Calculated properties

SrCa3Cl4Br4 (Cm) / BLYP (remark: doubtful: it includes the strain energy of another functional's geometry) / energy of mixing ΔE_mix (reference states: SrClBr and CaClBr, both in space group P21/m) 4.064 meV atom⁻¹
BaCu2 (Fd-3m, cubic) / OFR2 / volume 20 Å^3/atom